Calculated properties

BEEF-vdW predicts that a neutral missing Sc atom (VSc) (site 3 of 5) in Sc7AlN8 (space group P2/m, No. 10) (32-atom supercell) (remark: doubtful: the moment doesn't fit the electron count, so bands are partly filled on this k-mesh) has a total spin moment per cell of 1.436 μ_B and a largest atomic spin magnetic moment of 0.195 μ_B. PBEsol gives a neutral missing Hg atom (VHg) in RbHg2F5 (space group Immm, No. 71) (32-atom supercell) a total spin moment per cell of 2 μ_B and a largest atomic spin magnetic moment of 0.280 μ_B. LDA predicts that a neutral missing Se atom (VSe) (site 2 of 4) in Mo4SSe4Te3 (space group Cm, No. 8) (24-atom supercell) has a total spin moment per cell of 0.001 μ_B and a largest atomic spin magnetic moment of 0.001 μ_B. r2SCAN+rVV10 predicts that a neutral missing H atom (VH) (10-fold site) in NaCaLuH6 (space group P-6, No. 174) (27-atom supercell) has a total spin moment per cell of 1 μ_B and a largest atomic spin magnetic moment of 0.059 μ_B. PBEsol gives a neutral In-on-Se antisite (site 2 of 3) in a sheet of In8Te2Se3S3 (32-atom cell) (remark: doubtful) a total spin moment per cell of 0.329 μ_B and a largest atomic spin magnetic moment of 0.026 μ_B. PBEsol gives a neutral missing Yb atom (VYb) in YbMn2Ge2 (space group I4/mmm, No. 139) (25-atom supercell) a total spin moment per cell of 20.34 μ_B and a largest atomic spin magnetic moment of 2.129 μ_B. HSE06 predicts that a neutral Rh-on-Li antisite in LiScRhSb (space group F-43m) (64-atom cell) has a total spin moment per cell of 2 μ_B and a largest atomic spin magnetic moment of 0.935 μ_B. r²SCAN gives Te substituting for V in wolframite-type InVO4 (space group P2/c) (1 in 4) a total spin moment per cell of 1 μ_B and a largest atomic spin magnetic moment of 0.331 μ_B. PBEsol gives a neutral missing As atom (VAs) (site 4 of 8) in In3Ga3Al2As8 (space group R3m, No. 160) (64-atom supercell) (remark: doubtful) a total spin moment per cell of 0.332 μ_B and a largest atomic spin magnetic moment of 0.042 μ_B. PBEsol+SOC gives a Sb substitutional on Se (SbSe) in MgCd2S2Se (space group Imm2, No. 44) (1 out of 5) a total spin moment per cell of 0.986 μ_B, a largest atomic spin magnetic moment of 0.210 μ_B and a magnitude of the largest atomic orbital magnetic moment of 0.078 μ_B. r²SCAN gives Co substituting for Ga in zinc-blende GaP (space group F-43m) (1 in 27) a total spin moment per cell of 2 μ_B and a largest atomic spin magnetic moment of 1.857 μ_B. GAM gives a Li substitutional on Zn (LiZn) in ZnMn3O7 (space group R-3, No. 148) (1 out of 4) (remark: not the ground state) a total spin moment per cell of 35 μ_B and a largest atomic spin magnetic moment of 3.059 μ_B. mBEEF gives a Se substitutional on Br (SeBr) (site 1 of 2) in Cs4AuBr3 (space group Cmmm, No. 65) (1 out of 12) a total spin moment per cell of 1.001 μ_B and a largest atomic spin magnetic moment of 0.523 μ_B. PBEsol gives a Sb substitutional on S (SbS) (next to 1 S) in BaPd2S4 (space group P2_1/m, No. 11) (1 out of 16) a total spin moment per cell of 1 μ_B and a largest atomic spin magnetic moment of 0.227 μ_B. r2SCAN+D3(BJ)-ATM predicts that a C substitutional on O (CO) (site 1 of 4) in Sr3Sn2O7 (space group Cmcm, No. 63) (1 out of 14) has a total spin moment per cell of 2 μ_B and a largest atomic spin magnetic moment of 1.248 μ_B. vdW-DF-cx gives a neutral Ga vacancy in InGaAl2N4 (space group P-42c) (32-atom cell) a total spin moment per cell of 1 μ_B and a largest atomic spin magnetic moment of 0.241 μ_B.